Calculated properties

When Sc3Ge2Cl [P-3m1] is calculated with GGA-PBEsol (remark: without LO-TO splitting), the highest phonon wavenumber at q = 0 (without LO–TO splitting) is 271 1/cm.